crystal	case	functional	remark	lower bound on log10 of the ratio of uptake rates, Ru(0001) to SiOCH, at 350 °C	log10(uptake rate on Ru(0001) / uptake rate on SiOCH) at 350 °C, upper limit
bare Ru(0001) versus methylated amorphous SiO2 (a model of SiOCH), with 2.8 Si-CH3 and 1.4 OH per nm²	initial uptake of (1,3-cyclohexadiene)(p-cymene)ruthenium after the inhibitor acetic acid (100 Pa; a full layer wherever it stays), precursor at 10 Pa	transition-state theory on rev-vdW-DF2//r²SCAN+rVV10 (no better than guessing on published processes)	this method missed its lab check on sticking probabilities; first steps on ideal surfaces, not a film's selectivity; one patch of a glass that a learned potential made; the limits are for a further step that takes 1 s or no time; the slab may have a lower form; this approach missed its lab check on selectivity; uptake on Ru(0001) is rough; uptake on SiOCH is rough	-10.4	-7.6